Simulation summary

| formula | symmetry | method | wire-grid polarisation extinction ratio for 248 nm light [dB] | wire-grid polarizer transmittance at 248 nm [%] |
|---|---|---|---|---|
| K2Cu2Te5 | Cmcm | Meep, on r2SCAN+rVV10 | 34.4 | 44 |